## NbCu5 (F-43m)
r2SCAN+SOC results
DOS near EF (about ±0.2 eV): 0.483 states/eV per atom

## PtFrF6 (R-3m), +1% biaxial strain in the (0001) plane
r2SCAN results
DOS near EF (about ±0.2 eV): 1.688 states/eV per atom
E_strain: 0.333 meV atom⁻¹
mean biaxial stress (tension positive): 0.164 GPa

## SrBe2N2 (I4/mcm)
PBEsol results
modulus of rigidity (Hill average): 72.78 GPa
VRH-averaged elastic modulus E: 179.0 GPa
elastic stiffness coefficient c11: 281.6 GPa
elastic stiffness coefficient c12: 162.3 GPa
elastic stiffness coefficient c13: 30.43 GPa

## FeGaGe (F-43m)
HSE06 results
DOS near EF (about ±0.2 eV): 0.702 states/eV per atom
average vF: 5.436 10⁵ m/s